With r²SCAN+rVV10, we obtain for a free-standing HfO₂ slab (parent phase: tetragonal P42/nmc, orientation: (101), cation layers: 6) (Miller indices referred to a 3.6 × 3.6 × 5.2 Å cell, clean surfaces, 2 Y substituting for Hf and 1 O vacancy per 45 Å² cell, dopants in the central layers) (remark: not checked against measurements; the doped film is only metastable) an average effective coordination number of Y of 7.3, an average nearest-neighbor bond length of Y of 2.311 Å, an average q_Bader(Y) of 2.25 e, a minimum Y–Y separation of 3.52 Å, a separation of the closest Y–V_O pair of 4.07 Å and an average bond vector change in regions remote from the dopants of 0.13 Å.